The (100) facet of Sc-Ir-Ga compound ScIrGa (space group Pnma) (9.5 Å thick film) was studied in optB86b-vdW (remark: doubtful: it includes the strain energy of another functional's geometry), where its surface formation energy equals 1.7 J/m2.
Within BEEF-vdW, the (110) facet of Ta-Mo compound Ta5Mo3 (space group P4/mmm) (11.4 Å thick film) (remark: doubtful: it includes the strain energy of another functional's geometry) is found to have a surface formation energy of 2.7 J/m2.
The (001) facet of V-W compound VW2 (space group I4/mmm) (4.6 Å thick film) was studied in DFT (LDA), where its surface formation energy equals 4.7 J/m2.
The (100) surface of BaIrGe (space group P4/nmm) (10.5 Å film) was studied in MACE-MPA-0 (machine-learned potential), where its surface formation energy equals 0.6 J/m2.
The (100) facet of CuThAsO (space group P4/nmm) (5.9 Å thick film) was studied in DFT-HSE06 (remark: doubtful: it includes the strain energy of another functional's geometry), where its surface formation energy equals 1.5 J/m2.
The (100) surface of Pb5S3SeTe (space group Imm2) (4.3 Å film) was studied in DFT (LDA) (remark: doubtful: it includes the strain energy of another functional's geometry), where its surface formation energy equals 0.3 J/m2.
Within DFT-HSE06, the (010) facet of Al2In2AsSb3 (space group P1) (8.8 Å thick film) is found to have a surface formation energy of 0.5 J/m2.
Within PET-OMAD-S (machine-learned potential), the (10-10) facet of Sr-Ca-Ag compound Sr2CaAg6 (space group P6/mmm) (7.1 Å thick film) is found to have a surface formation energy of 0.8 J/m2.
The (100) surface of Fe4Ni5 (space group I4/mmm) (3.8 Å film) was studied in HISS (remark: doubtful: it includes the strain energy of another functional's geometry), where its surface formation energy equals 1.8 J/m2.
Within HISS, the (110) facet of Mn-Fe-Ni compound MnFe2Ni (space group P4mm) (6.9 Å thick film) (remark: doubtful: it includes the strain energy of another functional's geometry) is found to have a surface formation energy of 0.5 J/m2.
Within DFT-HSE06, the (100) facet of stannite-type InZn2CuS4 (10.8 Å thick film) (remark: doubtful: it includes the strain energy of another functional's geometry) is found to have a surface formation energy of 1.0 J/m2.
Within DFT-r2SCAN, the (110) facet of Zr-Ni-Al compound ZrNi5Al4 (space group P4/mmm) (6.1 Å thick film) is found to have a surface formation energy of 1.7 J/m2.
Within MS-PBEl, the (11-20) facet of BeSrSbH (space group P3m1) (12.6 Å thick film) (remark: doubtful: it includes the strain energy of another functional's geometry) is found to have a surface formation energy of 0.7 J/m2.
The (001) facet of Ca4Sn2N (calcium tin nitride) (space group I41/amd) (21.5 Å thick film) was studied in DFT-PBEsol, where its surface formation energy equals 0.6 J/m2.
The (100) facet of LuFe4Ge2 (lutetium iron germanide) (space group P42/mnm) (7.0 Å thick film) was studied in CHGNet 0.3.0 (machine-learned potential), where its surface formation energy equals 1.2 J/m2.
The (100) facet of MgSeO4 (space group I-4) (5.4 Å thick film) was studied in DFT-r2SCAN, where its surface formation energy equals 0.4 J/m2.
Within r2SCAN+SOC, the (001) facet of IrInO4 (iridium indium oxide) (space group P21/c) (5.2 Å thick film) (remark: doubtful: it includes the strain energy of another functional's geometry) is found to have a surface formation energy of 1.5 J/m2.
Within DFT-r2SCAN, the (101) facet of Nb-Ir-Rh compound Nb5IrRh4 (space group P4/mmm) (8.4 Å thick film) is found to have a surface formation energy of 2.7 J/m2.
The (001) facet of CaCuO2 (calcium copper oxide) (space group Cmcm) (5.7 Å thick film) was studied in DFT-HSE06 (remark: doubtful: it includes the strain energy of another functional's geometry), where its surface formation energy equals 1.1 J/m2.
The (11-20) surface of dhcp FeH (space group P63/mmc) (3.9 Å film) was studied in DFT-HSE06 (remark: doubtful: it includes the strain energy of another functional's geometry), where its surface formation energy equals 1.5 J/m2.
The (100) facet of LaTiAlGe2 (lanthanum titanium aluminum germanide) (space group I-4m2) (6.1 Å thick film) was studied in DFT-PBEsol, where its surface formation energy equals 1.6 J/m2.
Within vdW-DF-C09, the (010) facet of Y6AuSe5 (yttrium gold selenide) (space group C2/m) (12.1 Å thick film) (remark: doubtful: it includes the strain energy of another functional's geometry) is found to have a surface formation energy of 1.2 J/m2.
The (001) surface of TiCo (space group Cmcm) (7.9 Å film) was studied in r2SCAN+rVV10, where its surface formation energy equals 2.7 J/m2.
The (10-10) facet of Mg-Pt-Ag compound Mg6Pt2Ag (space group P-3m1) (8.0 Å thick film) was studied in WC (remark: doubtful: it includes the strain energy of another functional's geometry), where its surface formation energy equals 1.3 J/m2.
The (110) facet of Sc-Ir-Al compound Sc2IrAl (space group P4/mmm) (7.0 Å thick film) was studied in PET-OMat-S (machine-learned potential), where its surface formation energy equals 1.4 J/m2.
Within DFT-PBEsol, the (100) facet of α-V2O5 (3.5 Å thick film) is found to have a surface formation energy of 0.4 J/m2.
The (11-20) facet of WRuB4 (tungsten ruthenium boride) (space group P-6m2) (8.7 Å thick film) was studied in DFT-HSE06 (remark: doubtful: it includes the strain energy of another functional's geometry), where its surface formation energy equals 3.2 J/m2.
Within DFT-HSE06, the (10-11) surface of IrPt2Sn4 (space group R-3m) (10.9 Å film) (remark: doubtful: it includes the strain energy of another functional's geometry) is found to have a surface formation energy of 0.9 J/m2.
The (010) facet of Ti-Zn-Al compound Ti3ZnAl (space group Cmcm) (10.3 Å thick film) was studied in PET-OMat-S (machine-learned potential), where its surface formation energy equals 1.9 J/m2.
Within DFT-PBEsol, the (10-10) facet of CaSb (calcium antimonide) (space group P63/mmc) (4.1 Å thick film) (remark: doubtful: the cells may differ in a second way, such as a distortion that only some of them made, so their differences needn't come from the stated change) is found to have a surface formation energy of 0.6 J/m2.
Within N12, the (11-20) surface of KTe (space group P63/mmc) (11.1 Å film) (remark: doubtful: it includes the strain energy of another functional's geometry) is found to have a surface formation energy of 0.2 J/m2.
Within DFT-HSE06, the (100) surface of MoNi4 (space group I4/m) (5.7 Å film) (remark: doubtful: it includes the strain energy of another functional's geometry) is found to have a surface formation energy of 3.1 J/m2.